1. Ba2MgBiSb (Cmc21), (100) surface, ending in Ba2MgBiSb over Ba2MgBiSb: r2SCAN+rVV10 surface energy 0.8 J/m²
2. PdAl₂ (Fm3̄m, #225), (111) surface plane, outermost layer Al, subsurface Pd: DFT-r2SCAN surface energy 1.2 J/m²
3. BaSr₂Ca (Fm3̄m, #225), (110) surface plane, outermost layer BaSr₂Ca, subsurface BaSr₂Ca: DFT-r2SCAN surface energy 0.4 J/m²
4. alpha-SnO (P4/nmm), (103) surface, ending in Sn over O: r2SCAN+rVV10 surface energy 0.5 J/m²